We ran r2SCAN on MgNb2O4 (Pbcn) (remark: without LO-TO splitting) and found that its maximum zone-center phonon frequency (no LO-TO splitting) is 724 cm^-1.